When Ga4RuCo3 in Pmmm, orthorhombic (double counting: fixed, kelvin: 600) is calculated with r2SCAN+DMFT at 600 K with a fixed double counting, paramagnetic, the Eg (DMFT, paramagnetic) is 0.0 eV and the m*/m_band (DMFT) is 1.46.
When Fe7InN2 in Fm-3m (double counting: fixed, kelvin: 600) is calculated with r2SCAN+DMFT at 600 K with a fixed double counting, paramagnetic, the Eg (DMFT, paramagnetic) is 0.0 eV, the largest long-lived local moment of the paramagnet along a single axis from dynamical mean-field theory is 2.72 Bohr magnetons and the largest equal-time local moment along one axis in DMFT is 2.91 Bohr magnetons.
When MnFe4Si3 in Amm2 (double counting: fixed, kelvin: 600) is calculated with r2SCAN+DMFT at 600 K with a fixed double counting, paramagnetic, the Eg (DMFT, paramagnetic) is 0.0 eV.
We ran r2SCAN+DMFT at 600 K, paramagnetic on gamma-Ni2SiO4 (double counting: following, kelvin: 600) and found that its Eg (DMFT, paramagnetic) is 6.3 eV, its largest long-lived local moment of the paramagnet along a single axis from dynamical mean-field theory is 1.88 Bohr magnetons and its largest equal-time local moment along one axis in DMFT is 1.91 Bohr magnetons.
We ran r2SCAN+DMFT at 600 K with a fixed double counting, paramagnetic on Mn2Ru3Al4 in P-3m1 (double counting: fixed, kelvin: 600) and found that its Eg (DMFT, paramagnetic) is 0.0 eV, its largest long-lived local moment of the paramagnet along a single axis from dynamical mean-field theory is 2.43 Bohr magnetons and its largest equal-time local moment along one axis in DMFT is 2.87 Bohr magnetons.
When FeMgSiO4 olivine (double counting: following, kelvin: 600) is calculated with PBEsol+DMFT at 600 K, paramagnetic, the Eg (DMFT, paramagnetic) is 3.9 eV, the largest long-lived local moment of the paramagnet along a single axis from dynamical mean-field theory is 3.88 Bohr magnetons and the largest equal-time local moment along one axis in DMFT is 3.90 Bohr magnetons.
When Ir3Ni7 in C2/m, monoclinic (double counting: fixed, kelvin: 600) is calculated with r2SCAN+DMFT at 600 K with a fixed double counting, paramagnetic, the Eg (DMFT, paramagnetic) is 0.0 eV, the m*/m_band (DMFT) is 1.38 and the largest long-lived local moment of the paramagnet along a single axis from dynamical mean-field theory is 0.16 Bohr magnetons.
When MnLiSi2O6 in P-1, triclinic (double counting: following, kelvin: 600) is calculated with r2SCAN+DMFT at 600 K, paramagnetic, the Eg (DMFT, paramagnetic) is 2.1 eV, the largest long-lived local moment of the paramagnet along a single axis from dynamical mean-field theory is 3.89 Bohr magnetons and the largest equal-time local moment along one axis in DMFT is 3.96 Bohr magnetons.
We ran r2SCAN+DMFT at 600 K with a fixed double counting, paramagnetic on SmFe2Co2B in Cmm2 (double counting: fixed, kelvin: 600) (remark: 4f levels left out; 4f moments left out) and found that its Eg (DMFT, paramagnetic) is 0.0 eV, its largest long-lived local moment of the paramagnet along a single axis from dynamical mean-field theory is 2.00 Bohr magnetons and its largest equal-time local moment along one axis in DMFT is 2.45 Bohr magnetons.
When L21 SnFeCo2 (double counting: fixed, kelvin: 600) is calculated with r2SCAN+DMFT at 600 K with a fixed double counting, paramagnetic, the Eg (DMFT, paramagnetic) is 0.0 eV, the largest long-lived local moment of the paramagnet along a single axis from dynamical mean-field theory is 2.64 Bohr magnetons and the largest equal-time local moment along one axis in DMFT is 2.82 Bohr magnetons.
We ran r2SCAN+DMFT at 600 K with a fixed double counting, paramagnetic on Ni4Li3Ge2 in P-3m1, trigonal (double counting: fixed, kelvin: 600) and found that its Eg (DMFT, paramagnetic) is 0.0 eV, its m*/m_band (DMFT) is 1.30, its DMFT Sommerfeld coefficient per mole of formula units is 15.3 mJ/(mol K²), its largest long-lived local moment of the paramagnet along a single axis from dynamical mean-field theory is 0.07 Bohr magnetons and its largest equal-time local moment along one axis in DMFT is 0.96 Bohr magnetons.
When 1T-VSe2 in P-3m1, trigonal (double counting: fixed, kelvin: 600) is calculated with r2SCAN+DMFT at 600 K with a fixed double counting, paramagnetic, the Eg (DMFT, paramagnetic) is 0.0 eV, the largest long-lived local moment of the paramagnet along a single axis from dynamical mean-field theory is 0.57 Bohr magnetons and the largest equal-time local moment along one axis in DMFT is 1.88 Bohr magnetons.
When Co7Ge in Pmm2, orthorhombic (double counting: fixed, kelvin: 600) is calculated with r2SCAN+DMFT at 600 K with a fixed double counting, paramagnetic, the Eg (DMFT, paramagnetic) is 0.0 eV.